FeRh2In (P4/mmm) was studied in PBEsol, where its electronic density of states near the Fermi level (within about 0.2 eV) equals 0.856 states/eV per atom, its mean Fermi velocity ⟨vF⟩ equals 2.239 10⁵ m/s, its spin polarisation in the vicinity of the Fermi level equals -71.36 %, its modulus of rigidity (Hill average) equals 44.95 GPa, its Young's modulus (Voigt–Reuss–Hill average) equals 125.3 GPa and its single-crystal elastic constant C11 equals 216.0 GPa.
In2Te (Cmcm) (at 1 GPa) was studied in r²SCAN, where its electronic density of states near the Fermi level (within about 0.2 eV) equals 0.343 states/eV per atom.